Calculated properties

* MgO in Fm-3m, substitutional niobium impurity at the magnesium site, charge +2, spin 1/2, about D4h symmetry, nucleus: Nb with 6 O at 2.00 to 2.09 Å, part of the defect and with the most spin: PBEsol on HSE06 geometries (remark: not checked against measurements) nuclear quadrupole coupling constant for niobium-93 -30.2 MHz
* monoclinic HfO2 in P2_1/c, defect pair of a substitutional niobium impurity at the hafnium site and a substitutional sulfur impurity at the oxygen site, charge -1, spin 1, on the O site with 3 Hf at a mean 2.08 Å, about C1 symmetry, nucleus: Nb with 6 O at 2.16 to 2.25 Å and 1 S at 2.34 Å, part of the defect and with the most spin: r2SCAN on HSE06 geometries (remark: not checked against measurements) nuclear quadrupole coupling constant for niobium-93 62.7 MHz
* wurtzite GaN in P63mc, Nb on Ga's site, charge 0, spin 1, about C3v symmetry, nucleus: Nb with 4 N at 2.06 to 2.16 Å, part of the defect and with the most spin: HSE06 (remark: not checked against measurements) nuclear quadrupole coupling constant for niobium-93 -12.7 MHz, nuclear quadrupole coupling asymmetry η 0.00